Simulation summary

Calculations on CuGaTeSe (I212121, No. 24) with r²SCAN+rVV10 yield an E_form of the lowest-energy stoichiometric antisite pair of 0.85 eV.